formula & symmetry & functional & absorption of a small sphere in water (400 to 700 nm) [μm²/μm³] & absorption of a small sphere in water (700 to 1350 nm) [μm²/μm³] \\
\hline
Mg2PdSi2 & P4/mbm, tetragonal & r²SCAN & 11 & 5.8 \\
Nb2NiIr5 & Amm2, orthorhombic & r²SCAN & 6.3 & 3.4 \\
Zr2BiP & R3m, rhombohedral & r²SCAN & 13 & 4.6 \\
AuSnSe4 & C2/m, monoclinic & r2SCAN+rVV10 & 22 & 4.9 \\
ScHf4Zr4 & I4/mmm, tetragonal & r²SCAN & 18 & 5.1 \\
Ag3Zn8 & C2/m, monoclinic & r²SCAN & 9.3 & 2.1 \\
Ta4NbGeB2 & I4/mcm, tetragonal & r²SCAN & 13 & 4.3 \\
Ag15InSn4 & P4/mmm, tetragonal & r²SCAN & 20 & 1.7 \\
Ba2Pd3CuGe4 & P-4m2, tetragonal & r²SCAN & 31 & 5.3 \\
CoNi2CuN & P4/mmm, tetragonal & r²SCAN & 20 & 6.9 \\
La4Ir2Cu & C2/m, monoclinic & r²SCAN & 19 & 6.6 \\
Co5Zn2AlB2 & P4/mbm, tetragonal & r²SCAN & 20 & 6.3 \\